Computed values

- Ni$_4$Be$_3$Si (R-3m): r2SCAN colour CIELAB (L*) 78, colour CIELAB (a*) 0.00, colour CIELAB (b*) 8, colour CIELAB (C*) 8
- MgNi$_2$Ga (P4/mmm): r2SCAN colour CIELAB (L*) 73, colour CIELAB (a*) 1, colour CIELAB (b*) 8, colour CIELAB (C*) 8
- YRh$_2$PdB (P4/mmm): r2SCAN colour CIELAB (L*) 81, colour CIELAB (a*) -2, colour CIELAB (b*) 2, colour CIELAB (C*) 3
- Sc6HfIn (P4/mmm): r2SCAN colour CIELAB (L*) 77, colour CIELAB (a*) 3, colour CIELAB (b*) 5, colour CIELAB (C*) 6